Computed values

formula; case; functional; remark; result
In-Ga-O in the amorphous phase (In:Ga at. ratio 1:2); O atom (bonded to 3 Ga at 1.85 to 1.94 Å), quenched, defect-free, sample ID 1; r²SCAN with semicore states; "such values missed their lab check; a learned potential made the glass"; quadrupole coupling C_Q of ¹⁷O 6.46 MHz
amorphous oxide with a metal composition of In:Ga:Zn = 1:2:1; "O atom (bonded to 3 Ga; 3.87 Å from the defect) at an O vacancy holding one H (charge -1; as H on metal; the missing O was bonded to 3 Ga; nearest metals In at 1.6 Å, Zn at 1.7 Å, In at 2.6 Å, Ga at 2.7 Å and Zn at 3.9 Å)"; r2SCAN; "not checked against measurements; a learned potential made the glass; metals trap two of the electrons, and in HSE06 such forms are almost never as stable as charge +1; without the cell's charged background, about 0.2 eV higher per unit of positive charge; with the core hole its sign may differ"; "initial-state O 1s binding-energy shift (relative to its element's mean in the defect-free film) 0.54 eV; initial-state O 1s binding-energy shift (relative to the same atom without the defect) 0.28 eV"